Compound, Space group, Method, Result
intermetallic NbRuGa, P-62m, r²SCAN, interband ε2 (3 eV) 23; interband ε2 (5 eV) 12
intermetallic La2Rh3Au4, Fmmm, r²SCAN, field gradient Vzz (La) 10.4 ×10²¹ V/m²; field gradient's asymmetry (La) 0.11; quadrupole coupling size (La) 51.9 MHz; highest NQR line (La) 11.1 MHz
C14H10ClNO2, P-1, r2SCAN with spin–orbit coupling, valence spin splitting 0.00 meV; valence spin splitting coefficient α 0.00 eV Å; conduction spin splitting 0.00 meV; conduction spin splitting coefficient α 0.00 eV Å
intermetallic Ni14CuIn, Amm2, r²SCAN, resistivity times mean free path along worst axis 9.51 ×10⁻¹⁶ Ω m²; spin polarisation of current 61 %